At the PBE level, AlGaIn2O6 [No. 187] (+1% uniaxial strain along [0001]) shows a unit-cell parameter a of 3.315 Å, a length of lattice vector c of 12.23 Å, a crystal density of 6.029 g/cm^3, an average distance from each atom to its closest neighbor of 1.990 Å, a shortest In–neighbor distance in the first coordination shell of 2.205 Å and a distance from In to its farthest first-shell neighbor of 2.205 Å.

At the r2SCAN level, InGa2Al2N5 [R3m] shows a unit-cell parameter a of 3.210 Å, a length of lattice vector c of 39.72 Å, a crystal density of 5.317 g/cm^3, an average distance from each atom to its closest neighbor of 1.931 Å, a shortest Al–neighbor distance in the first coordination shell of 1.855 Å and a distance from Al to its farthest first-shell neighbor of 1.948 Å.

According to PBEsol, Tl2Ge2Cl3Br3 [P-4m2] (at 1 GPa) has a unit-cell parameter a of 5.205 Å, a length of lattice vector c of 10.41 Å, a crystal density of 5.298 g/cm^3, an average distance from each atom to its closest neighbor of 2.793 Å, a shortest Cl–neighbor distance in the first coordination shell of 2.513 Å and a distance from Cl to its farthest first-shell neighbor of 2.602 Å.

According to r2SCAN, HfMo5CN5 [P3m1] (-4.5% biaxial strain in the (11-20) plane) has a unit-cell parameter a of 2.826 Å, a length of lattice vector c of 16.35 Å, a crystal density of 10.44 g/cm^3, an average distance from each atom to its closest neighbor of 2.135 Å, a shortest C–neighbor distance in the first coordination shell of 2.134 Å and a distance from C to its farthest first-shell neighbor of 2.151 Å.